We ran DFT (PBEsol) on MgO in the rock-salt structure with Be occupying 4 of the 16 Mg sites in the cell (one SQS realization, zero-stress geometry, s.g. P1, a ≤ b ≤ c in pseudocubic notation) (remark: not checked against measurements; includes local shifts around the defects) and found that its mean polar displacement of Mg along a is 0.046 Å, its mean polar displacement of Mg along b is 0.051 Å, its mean polar displacement of Mg along c is 0.074 Å and its ionic polarization from formal charges is 50.6 μC/cm². We ran optB88-vdW//rev-vdW-DF2 on the reaction CCHCHCHCCCH2CO* → CH2CCCHCHCHC* + CO* on Rh(211) (remark: the same calculation in rev-vdW-DF2 missed its lab check) and found that its activation barrier from the adsorbed reactant is 0.31 eV. We ran transition-state theory on optB88-vdW//r2SCAN+rVV10 on the reaction HfCp(NMe2)3 → Hf(C5H5)(NMe2)2* + NMe2* (HfCp(NMe2)3 = (cyclopentadienyl)tris(dimethylamido)hafnium) at a full inhibitor layer of methanesulfonic acid (bound by MeSO3H → CH3SO3* + ½ H2; 5.7 per nm²), less one molecule per cell, on bare Ru(0001) (1.57 nm² cell, gas at 10 Pa) (remark: not checked against measurements; a structure isn't fully relaxed; from a constrained structure, not a true saddle; the final products' energy is unknown; the inhibitors move aside, over an unknown barrier; with estimated vibrations) and found that its log10 of the net rate per site in s⁻¹, ignoring competing reactions (150 °C) is -39.4, its log10 of the net rate per site in s⁻¹, ignoring competing reactions (250 °C) is -33.2 and its log10 of the net rate per site in s⁻¹, ignoring competing reactions (350 °C) is -29.0. We ran ωB97M-V/C-PCM//B3LYP-D4 with no outer waters and a literature proton hydration energy on the aqueous equilibrium [ZrCl3(OH)(H2O)2] ⇌ [ZrCl3(OH)2(H2O)]⁻ + H⁺ (remark: the same calculation in ωB97M-V/SMD missed its lab check) and found that its pKa at 25 °C is -2.9. When a C atom (in C5H3F6O2; bonded to 3 F and C; one of 2 alike) of reacted hexafluoroacetylacetone (enol) (turned into C5H3F6O2 (with H from the slab, on Si)) on Si0.5Ge0.5(100)-(2×1), with one H on each dimer atom (coverage 0.82 per nm²) is calculated with PBEsol ΔSCF on r2SCAN+rVV10 geometries (remark: not checked against measurements; one random arrangement of the alloy; other products may be lower), the core-level C 1s binding-energy shift (relative to C bonded to 3 F and C in gaseous Hhfac, 1.34, 1.34, 1.34 and 1.52 Å from its heavy neighbours) is -2.10 eV. We ran r2SCAN ΔSCF on r2SCAN+rVV10 geometries on an N atom (in C10H24MoN3; bonded to C and Mo, and to 2 Mo of the surface; one of 2 alike) of reacted Mo(NtBu)2(NMe2)2 (split into C10H24MoN3 (on Mo) and C2H6N (on Mo)) on Mo(110) (clean surface) (at a coverage of 0.65/nm²) (remark: its lab check passed, but had no case like this; other products may be lower) and found that its core-level N 1s binding energy (from the Fermi level, calibrated to one measured line) is 397.58 eV. When an O atom (bonded to 3 In and 1 Ga; 3.88 Å from the defect) at interstitial H (charge -1; as H on metal; nearest metals In at 1.9 Å, In at 1.9 Å, Ga at 2.5 Å, Ga at 2.6 Å and In at 3.2 Å) in amorphous indium gallium oxide with an atomic In:Ga ratio of 2:1 is calculated with r2SCAN meta-GGA (remark: such values missed their lab check; a learned potential made the glass; usually not the lowest form at this charge; includes a lasting rearrangement of the glass), the quadrupole coupling C_Q of ¹⁷O is 2.73 MHz and the field-gradient asymmetry η is 0.83. We ran HSE06 hybrid DFT on the V$_{N}$ defect in GaN (ground-state structure at each charge state q) (remark: not checked against measurements) and found that its lowest principal value of the elastic dipole (positive if it expands the crystal) (charge 0) is -6.1 eV, its middle principal value of the elastic dipole (positive if it expands the crystal) (charge 0) is -3.8 eV and its highest principal value of the elastic dipole (positive if it expands the crystal) (charge 0) is 4.4 eV. When As(SiH$_{3}$)⁻ formation from gaseous As(SiH$_{3}$)$_{2}$ by electron-induced dipolar dissociation with loss of SiH$_{3}$⁺ is calculated with ωB97M-V//ωB97X-D3(BJ) (remark: not checked against measurements), the thermochemical threshold energy at 0 K is 9.10 eV. When the gas-phase dissociation Mo(NtBu)2(NMe2)⁺ → Mo(NtBu)(NMe2) + NtBu⁺ (rearranged) is calculated with ωB97M-V//ωB97X-D3(BJ) (remark: not checked against measurements), the dissociation energy at 0 K is 4.25 eV. When the reaction Mg* + 2 F* + HCl(g) → Mg vacancy + MgFCl(g) + HF(g) at a top Mg atom (originally bonded to 5 F) on MgF$_{2}$(110) (surface area of 1.58 nm² per cell) is calculated with RPBE//r2SCAN+rVV10 (remark: r2SCAN+rVV10 missed its lab check on which materials etch), the overall reaction energy per atom removed is 4.19 eV. We ran r2SCAN meta-GGA on a Zn atom (bonded to 4 O; 3.50 Å from the defect) at an O vacancy holding one H (charge +1; as H on metal; the missing O was bonded to 2 In and 2 Zn; nearest metals Zn at 1.8 Å, Zn at 1.9 Å, In at 2.2 Å, In at 2.6 Å and Ga at 3.4 Å) in non-crystalline In–Ga–Zn oxide with [In]:[Ga]:[Zn] = 2:1:2 (remark: such values missed their lab check; a learned potential made the glass) and found that its quadrupole coupling C_Q of ⁶⁷Zn is 17.0 MHz and its field-gradient asymmetry η is 0.63.